Computed values

We ran r²SCAN on Cl adsorbed on the Al-terminated (110) surface of θ-CuAl2 (one atom per cell) (cut with its top layer 1.35 Å above the next (Al) layer, termination variant 1, 163 Å² surface cell) and found that its mean Al-Cl nearest-neighbour distance for bonds between added atoms and the substrate is 2.35 Å.